Computed values

crystal	system	theory	remark	result
amorphous InGaZnO4 (cooled at 3 K/ps)	O atom (bonded to 1 In and 2 Ga; 3.10 Å from the defect) at an O vacancy holding one H (charge +1; as H on metal; the missing O was bonded to 2 In and 1 Zn; nearest metals Zn at 1.8 Å, In at 2.1 Å, In at 2.1 Å, Ga at 3.3 Å and Zn at 3.5 Å)	r2SCAN	not checked against measurements; a learned potential made the glass; without the cell's charged background, about 0.2 eV higher per unit of positive charge; with the core hole its sign may differ	initial-state O 1s binding energy relative to the average for oxygen in the defect-free film -0.10 eV; initial-state O 1s core-level shift (CLS) from the same atom's binding energy in the pristine structure 0.13 eV
a-InGaZnO (In:Ga:Zn = 1:2:1)	O atom (bonded to 2 In and 1 Ga; 3.76 Å from the defect) at an O vacancy holding one H (charge +1; as H on metal; the missing O was bonded to 1 In, 1 Ga and 1 Zn; nearest metals Ga at 1.8 Å, In at 2.1 Å, Zn at 2.5 Å, Ga at 2.8 Å and Zn at 3.4 Å)	r2SCAN	not checked against measurements; a learned potential made the glass; without the cell's charged background, about 0.2 eV higher per unit of positive charge; with the core hole its sign may differ	initial-state O 1s binding energy relative to the average for oxygen in the defect-free film 0.32 eV; initial-state O 1s core-level shift (CLS) from the same atom's binding energy in the pristine structure 0.01 eV
amorphous In-Ga-Zn oxide (In:Ga:Zn = 1:3:6)	O atom (bonded to 1 Ga and 3 Zn; 3.84 Å from the defect) at an O vacancy holding one H (charge -1; as H on metal; the missing O was bonded to 1 Ga and 3 Zn; nearest metals Zn at 1.4 Å, Zn at 1.4 Å, Zn at 1.6 Å, Zn at 3.4 Å and Zn at 3.4 Å)	r2SCAN	not checked against measurements; a learned potential made the glass; metals trap two of the electrons, and in HSE06 such forms are almost never as stable as charge +1; without the cell's charged background, about 0.2 eV higher per unit of positive charge; with the core hole its sign may differ	initial-state O 1s binding energy relative to the average for oxygen in the defect-free film 0.17 eV; initial-state O 1s core-level shift (CLS) from the same atom's binding energy in the pristine structure 0.04 eV
a-InGaZnO (In:Ga:Zn = 3:1:2)	O atom (bonded to 2 In and 1 Ga; 3.35 Å from the defect) at interstitial H (charge +1; as a hydroxyl; nearest metals Zn at 2.5 Å, Ga at 2.5 Å, In at 2.6 Å, In at 2.8 Å and In at 2.9 Å)	r2SCAN	not checked against measurements; a learned potential made the glass; without the cell's charged background, about 0.2 eV higher per unit of positive charge; with the core hole its sign may differ	initial-state O 1s binding energy relative to the average for oxygen in the defect-free film 0.23 eV; initial-state O 1s core-level shift (CLS) from the same atom's binding energy in the pristine structure -0.11 eV
amorphous In-Ga-Zn oxide (In:Ga:Zn = 1:3:2)	O atom (bonded to 3 Ga; 2.63 Å from the defect) at interstitial H (charge -1; as a hydroxyl; nearest metals Zn at 2.4 Å, In at 2.7 Å, Ga at 2.7 Å, Zn at 2.7 Å and In at 2.8 Å)	r2SCAN	not checked against measurements; a learned potential made the glass; metals trap two of the electrons, and in HSE06 such forms are almost never as stable as charge +1; includes a lasting rearrangement of the glass; without the cell's charged background, about 0.2 eV higher per unit of positive charge; with the core hole its sign may differ	initial-state O 1s binding energy relative to the average for oxygen in the defect-free film 0.34 eV; initial-state O 1s core-level shift (CLS) from the same atom's binding energy in the pristine structure -0.01 eV
amorphous In-Ga-Zn oxide (In:Ga:Zn = 10:1:1)	O atom (of a hydroxyl; neighbours In at 2.24 Å (which has 6 O), In at 2.32 Å (3 O), In at 2.38 Å (6 O); H at 0.984 Å; 0.98 Å from the defect) at interstitial H (charge -1; as a hydroxyl; nearest metals In at 2.4 Å, In at 2.5 Å, In at 2.6 Å, In at 2.9 Å and In at 3.1 Å)	r2SCAN	not checked against measurements; a learned potential made the glass; it may ionize in a larger cell; metals trap two of the electrons, and in HSE06 such forms are almost never as stable as charge +1; without the cell's charged background, about 0.2 eV higher per unit of positive charge; with the core hole its sign may differ	initial-state O 1s binding energy relative to the average for oxygen in the defect-free film 0.86 eV; initial-state O 1s core-level shift (CLS) from the same atom's binding energy in the pristine structure 1.29 eV
amorphous In-Ga oxide (In:Ga = 1:1)	O atom (bonded to 1 In and 2 Ga; 3.67 Å from the defect) at an O vacancy holding one H (charge -1; as H on metal; the missing O was bonded to 3 In; nearest metals In at 1.6 Å, In at 2.1 Å, Ga at 3.1 Å, In at 3.5 Å and In at 3.6 Å)	r2SCAN	not checked against measurements; a learned potential made the glass; it may ionize in a larger cell; metals trap two of the electrons, and in HSE06 such forms are almost never as stable as charge +1; without the cell's charged background, about 0.2 eV higher per unit of positive charge; with the core hole its sign may differ	initial-state O 1s binding energy relative to the average for oxygen in the defect-free film -0.34 eV; initial-state O 1s core-level shift (CLS) from the same atom's binding energy in the pristine structure -0.23 eV
a-InGaZnO (In:Ga:Zn = 1:4:1)	O atom (bonded to 1 In and 2 Ga; 3.64 Å from the defect) at interstitial H (charge -1; as H on metal; nearest metals Zn at 1.6 Å, Ga at 1.8 Å, Ga at 2.7 Å, Ga at 3.4 Å and Ga at 3.4 Å)	r2SCAN	not checked against measurements; a learned potential made the glass; usually not the lowest form at this charge; without the cell's charged background, about 0.2 eV higher per unit of positive charge; with the core hole its sign may differ	initial-state O 1s binding energy relative to the average for oxygen in the defect-free film -0.03 eV; initial-state O 1s core-level shift (CLS) from the same atom's binding energy in the pristine structure -0.22 eV
a-InGaZnO (In:Ga:Zn = 3:1:1)	O atom (bonded to 4 In; 3.98 Å from the defect) at interstitial H (charge -1; as H on metal; nearest metals Ga at 1.7 Å, In at 1.8 Å, Zn at 2.7 Å, In at 3.2 Å and In at 3.3 Å)	r2SCAN	not checked against measurements; a learned potential made the glass; usually not the lowest form at this charge; without the cell's charged background, about 0.2 eV higher per unit of positive charge; with the core hole its sign may differ	initial-state O 1s binding energy relative to the average for oxygen in the defect-free film 0.28 eV; initial-state O 1s core-level shift (CLS) from the same atom's binding energy in the pristine structure -0.10 eV
amorphous-phase Ga2O3	O atom (neighbours Ga at 1.82 Å (which has 4 O), Ga at 1.84 Å (5 O), Ga at 1.85 Å (4 O)), no defects, quench #1	r2SCAN	not checked against measurements; a learned potential made the glass	initial-state O 1s binding energy relative to the average for oxygen in the defect-free film 0.29 eV
amorphous In-Ga-Zn oxide (In:Ga:Zn = 5:1:3)	O atom (bonded to 3 In and 1 Zn; 2.46 Å from the defect) at an O vacancy (charge +2; the missing O was bonded to 4 In; nearest metals In at 2.2 Å, In at 2.4 Å, In at 2.4 Å, In at 2.4 Å and Zn at 3.6 Å)	r2SCAN	not checked against measurements; a learned potential made the glass; without the cell's charged background, about 0.2 eV higher per unit of positive charge; with the core hole its sign may differ	initial-state O 1s binding energy relative to the average for oxygen in the defect-free film 0.23 eV; initial-state O 1s core-level shift (CLS) from the same atom's binding energy in the pristine structure 0.44 eV